Calculated properties

| Formula | Space group | Functional | Remark | Magnetic moment per atom [μ_B/atom] |
|---|---|---|---|---|
| Fe1 O5 Ti2 | Cc, no. 9 | r²SCAN+U | - | 0.0 |
| Bi1 Br6 Gd1 | R3, no. 146 | r²SCAN+rVV10 | the magnetic order is undecided | 0.9 |